{"formula": "cubic CeO₂", "case": "phosphorus substitutional on oxygen", "xc": "r2SCAN with HSE06 band edges", "remark": "a charge may not be stable; a further charge may be stable; this method missed its lab check", "maximum stable charge state, q_max [e]": 7}
{"formula": "aqueous [Nb(O2)2(OH)(H2O)3]", "case": "dodecahedral, singlet, ligand bound by 4 O; ligand, in any protonation state: peroxide", "xc": "ωB97M-V/SMD//B3LYP-D4 with 12 explicit outer waters", "net IAO charge on the outer-sphere waters [e]": 0.26}
{"formula": "Si₀.₅Ge₀.₅(100)-(2×1) with H-capped dimers (one H per dimer atom) and adsorbed PH₃", "case": "coverage 0.82 × 10¹⁴ cm⁻², molecular state", "xc": "ωB97M-V//r2SCAN+rVV10", "remark": "not checked against measurements; one random arrangement of the alloy", "adsorption energy E_ads (negative = exothermic) [eV]": -0.31}
{"formula": "gas-phase FeCl₂(CO)⁺ production via e⁻ + FeCl₂(CO)₂ → FeCl₂(CO)⁺ + CO + 2e⁻", "xc": "ωB97M-V//ωB97X-D3(BJ)", "remark": "not checked against measurements", "0 K thermochemical limit for the reaction [eV]": 10.15}
{"formula": "ordered Hf₀.₅Zr₀.₅O₂", "sg": "Cmmm, No. 65", "case": "tungsten interstitial", "xc": "r2SCAN with HSE06 band edges", "remark": "a lower state may be missing; an unsure finite-size correction; such peaks were too low in GaN", "vertical emission energy for radiative hole capture by the +3 state [eV]": 1.79}
{"formula": "Ag", "sg": "Fm3̄m, No. 225", "case": "free-standing [111] nanowire (d = 0.98 nm), 31 atoms in one repeat length", "xc": "r²SCAN", "remark": "this method missed its lab check on elements' work functions", "work function Φ [eV]": 4.01}
{"formula": "normal spinel MgAl₂O₄", "case": "iron substitutional on aluminum", "xc": "r2SCAN with HSE06 band edges", "remark": "this method missed its lab check on levels", "zero-phonon transition energy for hole capture by the q = -1 defect [eV]": 4.62, "structural relaxation energy after a defect of charge -1 captures a hole [eV]": 1.10, "⟨ħω⟩ (h⁺ capture, initial q = -1) [meV]": 76, "lower bound on the HR factor for hole capture at charge -1": 14.5, "classical nonradiative hole-trapping barrier (defect charge -1 before capture) [eV]": 2.81, "photoluminescence linewidth at 300 K for recombination of a valence-band hole with the defect in charge state -1 [eV]": 0.72}
{"formula": "amorphous In-Ga-Zn oxide (In:Ga:Zn = 2:1:2)", "case": "O atom (bonded to 2 In and 2 Zn; 3.30 Å from the defect) at an O vacancy holding one H (charge -1; as H on metal; the missing O was bonded to 2 In and 2 Zn; nearest metals In at 2.2 Å, In at 2.2 Å, Zn at 2.5 Å, Zn at 2.9 Å and Zn at 3.0 Å)", "xc": "HSE06 on r2SCAN geometries", "remark": "such values missed their lab check; a learned potential made the glass; it may ionize in a larger cell; metals trap two of the electrons, and in HSE06 such forms are almost never as stable as charge +1; includes a lasting rearrangement of the glass", "¹⁷O quadrupole coupling constant (C_Q) [MHz]": 2.43}
{"formula": "rock-salt MgO with 4 Be for Mg in 16 formula units", "case": "one quasi-random cell, (111) film clamped to the lattice of TiN, space group P1", "xc": "r2SCAN+rVV10", "remark": "not checked against measurements; for one orientation of the dopants", "deformation energy vs. the unstressed lattice [meV per formula unit]": 9.9, "average in-plane stress (tensile positive) [GPa]": 5.3, "biaxial strain (positive = tensile) [%]": 1.64}
{"formula": "CH₃CNC* → CH₂CNC* + H* on Rh(111)", "xc": "r2SCAN+rVV10//rev-vdW-DF2", "remark": "not checked against measurements; the slab's lower magnetic state isn't used", "reaction energy at infinite separation of the adsorbed species [eV]": -0.18}
{"formula": "amorphous Si₃N₄ surface with 4.3 NH₂ and 4.3 NH groups per nm²", "case": "surface Si atom (bonded to 3 N, and to N of the adsorbate; 1.3 Å below the adsorbate-free surface's top heavy atom) beside intact adsorbed ZrCp(NMe2)3, surface concentration Γ = 0.86 nm⁻²", "xc": "r2SCAN+rVV10", "remark": "one small patch, and a learned potential made the glass; the surface is metastable, as it has a lower form; partly dissociated, with a bond stretched by over 18%; a bond of the surface opens", "shortest Si-N bond distance [Å]": 1.71, "longest Si–N bond length [Å]": 1.77, "silicon–nitrogen bond distance to the adsorbate [Å]": 1.81}
{"formula": "low-density amorphous InGaZnO₄ (5.24 g/cm³)", "case": "O atom (neighbours Ga at 1.91 Å (which has 4 O), Zn at 1.95 Å (4 O), In at 2.17 Å (5 O)), melt-quench model no. 1, without defects, 1 eV smearing, energy calibration from the experimental ZnO peak position", "xc": "r2SCAN with a full core hole", "remark": "such values missed their lab check; a learned potential made the glass", "leading-edge position of the O K-edge XAS at σ_abs = 0.25 Mb [eV]": 531.74, "centroid energy of the O K-edge absorption spectrum between 528 and 548 eV [eV]": 538.36, "energy of the 1st of 3 peaks in the oxygen K-edge X-ray absorption spectrum [eV]": 533.4, "photon energy of O K-edge absorption peak 2 of 3 [eV]": 537.0, "O K-edge absorption peak energy (3rd of 3 peaks) [eV]": 540.6}
{"formula": "reaction Ru(acac)2(CO)2* → Ru(acac)2(CO)* + CO* on Ru(0001) precovered with 5.0 H per nm²", "case": "1.59 nm² cell, acac: acetylacetonate", "xc": "harmonic transition-state theory on RPBE//rev-vdW-DF2", "remark": "the search may have missed a lower arrangement of the layer; may be too fast, as any rise to the separated fragments isn't counted; the reactant is unbound in this method, so this means little", "log10 k_fwd (s⁻¹) at 200 °C": 11.3, "log10 k_fwd (s⁻¹) at 300 °C": 11.5, "log10 k_fwd (s⁻¹) at 400 °C": 11.6}
{"formula": "SiF₂I* → SiFI* + F* on the Si-terminated NiSi₂(111) surface", "xc": "rev-vdW-DF2", "remark": "this method missed its lab check", "intrinsic activation energy of the surface step, from the adsorbed reactant [eV]": 0.96}
{"formula": "Al1 Co1", "sg": "Pm3̄m, No. 221", "case": "bound F–vacancy pair, with the vacancy on the Co site,, F coordinated by 1 Co and 4 Al", "xc": "RPBE on rescaled r2SCAN geometries", "remark": "not checked against measurements; run without spin, though r2SCAN would give the crystal moments", "ZPE-uncorrected E_bind(F_i–vacancy) with attraction taken as positive [eV]": 2.56, "F–vacancy binding energy (relative to interstitial F, positive for attraction, with r2SCAN ZPE correction) [eV]": 2.60}
{"formula": "SiO2 on Si0.75Ge0.25(001) strained to Si", "case": "interstitial H (charge -1; 4.3 Å into the amorphous SiO2 from the interface; nearest its centre are H at 0.0 Å, Si at 1.5 Å and O at 2.2 Å) in a stack", "xc": "PBEsol on HSE06 geometries", "remark": "atoms' shifts narrowly missed their lab check; one small model of the interface; the alloy is an ordered stand-in", "defect-induced initial-state O 1s CLS of a single atom at 3.5 Å from the centre of the defect [eV]": -0.51, "initial-state O 1s core-electron binding energy shift (ΔCEBE) induced by the defect on one atom lying 3.6 Å from its centre, the lower in value of 2 classes at that radius [eV]": -0.71, "change in O 1s binding energy on introducing the defect (initial-state model, single atom, higher in value of 2 kinds of site 3.6 Å from the defect centre) [eV]": -0.54}